Calculated properties

An osmium substitutional on silicon in quartz (silica) (No. 154) (M_tot = 2 μ_B at q = +2, M_tot = 1 μ_B at q = +1) was studied in HISS (remark: the spin is unsure; such values missed their lab check), where its vertical emission energy for recombination of a conduction band electron with the defect in charge state +2 equals 6.21 eV and its E_opt (vertical), hole photoionization to the valence band from charge +2 equals 2.76 eV.
CF4 adsorbed on OH-terminated 4H-SiC(0001), with one OH on each top Si atom (undissociated, 1.02 molecules/nm²) was studied in r²SCAN+rVV10 (remark: an idealized termination), where its net atoms-in-molecules (Bader) charge on the adsorbate equals -0.01 e and its shift in the local vacuum level above the surface upon adsorption equals -0.02 eV.
the reaction Mo(EtCp)2* + H* → Mo(EtCp)* + EtCpH* on Mo(110) (EtCpH: 1-ethylcyclopentadiene) was studied in RPBE//rev-vdW-DF2 (remark: this method puts whole depositions too far uphill), where its reaction energy at infinite separation of the adsorbed species equals 0.98 eV.
Within r2SCAN, the asymmetric 45° grain boundary (11 -2 -9 -8)/(-3 10 -7 -12) in hcp Ru (remark: not checked against measurements) is found to have a specific grain boundary energy of 2.2 J/m2.
Within ωB97M-V//ωB97X-D3(BJ), gaseous AlMe2(CH2SiMe3) (name: dimethyl(trimethylsilylmethyl)aluminium) (remark: not checked against measurements; the ion is at best metastable) is found to have an adiabatic electron affinity (EA_a) of -0.06 eV and an anion vertical electron detachment energy (VEDE) of 0.65 eV.
Within DD-PBE0 on HSE06 geometries, a substitutional zinc impurity next to a substitutional zinc impurity in diamond cubic silicon (No. 227) (charge 0, spin 1, about D3d symmetry, nucleus: Si with 4 Si at 2.36 Å, 2.36 Å from the atom with the most spin, mean of 6 alike) (remark: the ground state is unsure; probably depends on the cell's size; the isotropic part lacks core polarization) is found to have an isotropic ²⁹Si hyperfine parameter A_iso of 0.53 MHz and a ²⁹Si anisotropic HFCC A_aniso (A∥ = A_iso + 2A_aniso) of -0.58 MHz.
the gas-phase reaction Mo(NEtMe)4 → MoH(NEtMe)3 + MeN=CHMe was studied in transition-state theory on ωB97M(2)//PBE0-D3(BJ) (remark: not checked against measurements; the saddle lies below the separated products; a ground state's spin is unsure; the products need a change of spin), where its lg(k∞/s⁻¹) at T = 200 °C equals 1.8, its lg(k∞/s⁻¹) at T = 300 °C equals 3.9 and its lg(k∞/s⁻¹) at T = 400 °C equals 5.3.
Within ωB97M-V//r²SCAN+rVV10, the reaction Ge-H* + SiH3Me → Ge-SiH2Me* + H2 (SiH3Me = methylsilane) on germanium (100) surface, 2×1 dimer reconstruction, with one hydrogen atom on each dimer atom (surface cell area 1.28 nm²) (remark: r2SCAN+rVV10 missed its lab check on barriers; other bonds change too) is found to have an activation energy Ea referenced to the adsorbed state of 2.13 eV and a saddle-point energy relative to the isolated reactants of 1.80 eV.
Within ωB97M-V/SMD//B3LYP-D4 with 12 explicit outer waters and a learned potential's vibrations, the aqueous conversion of [La(C2H6O7P2)(H2O)6]⁺ (square antiprismatic, singlet, ligand bound by 2 phosphoryl O, protonated at alcohol O and phosphoryl O ×2) to [La(C2H6O7P2)(H2O)7]⁺ (capped square antiprismatic, singlet, ligand bound by 2 phosphoryl O, protonated at alcohol O and phosphoryl O ×2) (balanced by liquid water; ligand, in any protonation state: 1-hydroxyethane-1,1-diphosphonate) (remark: not checked against measurements; unsure by about 10 kJ/mol) is found to have a Gibbs energy change under standard-state conditions at 25 °C of 5.0 kJ/mol.
interstitial C at the Σ5 (310)[001] symmetric tilt grain boundary in θ-CuAl2 (one solute per 0.91 nm² of boundary area) was studied in r2SCAN (remark: not checked against measurements), where its E_seg,min (bulk interstitial reference in CuAl2, negative = bound) equals -0.29 eV.
A zirconium substitutional on silicon in β-silicon nitride (No. 176) was studied in DD-RSH-CAM, where its zero-phonon line for hole capture in charge state -1 equals 5.16 eV, its relaxation energy for hole capture in charge state -1 equals 0.87 eV, its avg. phonon energy (h⁺ capture at q = -1) equals 96 meV, its lower bound on the HR factor for hole capture at charge -1 equals 9.0, its classical barrier for nonradiative hole capture in charge state -1 equals 5.31 eV and its luminescence band maximum for radiative capture of a hole by the defect with charge -1 equals 4.29 eV.
Within HSE06 ΔSCF, a Si atom (bonded to 1 H at 1.60 Å and 3 Si at 2.32 to 2.33 Å; bonded to the added H; 8.7 Å into the Si from the interface) at interstitial H (charge +1; 8.1 Å into the Si from the interface) in a stack of SiO2 on Si(001) under 1.5% biaxial compression (remark: atoms' shifts narrowly missed their lab check; one small model of the interface; the frozen core made Si's shifts 12% too large in test molecules) is found to have a Si 2p binding energy shift with respect to the average in the interior of defect-free silicon of 1.15 eV.
a Si_3≡C• defect near the interface of SiO2 on the polar faces of 4H-SiC (0.9 Å from the SiO2/4H-SiC(000-1) C-face interface (interface 2), on the 4H-SiC side) was studied in TASK (remark: one site in one model; shallow levels aren't counted), where its lowest-formation-energy charge state with the Fermi level at the valence band edge of 4H-SiC equals 0.00 e and its lowest-formation-energy charge state at the 4H-SiC conduction band minimum equals -1 e.
Within r²SCAN-D4//ωB97X-D3(BJ), the gas-phase dissociative ionization e⁻ + CoCl2(AsH3) → CoCl2⁺ + AsH3 + 2 e⁻ (remark: not checked against measurements) is found to have a thermochemical threshold Eth(0 K) of 10.55 eV.
Within r²SCAN+rVV10, Si_Hf at the 180° domain wall on (010) in polar orthorhombic HfO2 (space group Pca2_1) (with the tetragonal pattern reversed and the polar layers in register, which is locally Pbca, at +1% biaxial strain across the polar axis, charge 0, defect at (0, 0, 0) of the non-polar parent's cell, one defect per 53 Å² of wall, wall moving with oxygen crossing the cation plane) (remark: not checked against measurements; a lower path may be missing) is found to have an Ea for the wall step through the defect, easier direction of 0.755 eV, a harder-direction activation barrier for a domain-wall step across the defect of 1.133 eV, an overall barrier to wall passage through the defect, lower-barrier direction of 1.472 eV and an Ea for domain-wall motion past the defect (overall, hard direction) of 1.472 eV.
Within RPBE on r²SCAN geometries, a hafnium substitutional on titanium in orthorhombic titanium disilicide (No. 70) (chemical potentials bounded by the elemental phases or spontaneous vacancy formation, competing compounds not considered) (remark: not checked against measurements) is found to have a defect formation energy of dissolved Hf, Ti-rich chemical potentials, bulk Hf reference of 0.35 eV and a defect formation energy of dissolved Hf, Si-rich chemical potentials, bulk Hf reference of -1.19 eV.